Simulation summary

When WF6 on dehydrated amorphous SiO2 with strained, exposed Si and 1.4 free OH/nm² (coverage 0.69 per nm², intact) is calculated with r²SCAN+rVV10 (remark: one small patch, and a learned potential made the glass; the surface is metastable, as it has a lower form; at best metastable, as a reacted form is lower in r2SCAN+rVV10), the surface deformation energy is 0.01 eV, the deformation energy of the adsorbate is 0.01 eV, the interaction energy (E_int) of the distorted fragments, adsorbate and surface is -0.55 eV and the nonlocal dispersion contribution to the adsorption energy is -0.35 eV.
When octafluorocyclobutane adsorbed on Ir(111), with a quarter layer of O in fcc hollows (2×2) (coverage 0.98 per nm², intact) is calculated with r²SCAN+rVV10, the surface deformation energy is 0.00 eV, the deformation energy of the adsorbate is 0.02 eV, the interaction energy (E_int) of the distorted fragments, adsorbate and surface is -0.52 eV and the nonlocal dispersion contribution to the adsorption energy is -0.40 eV.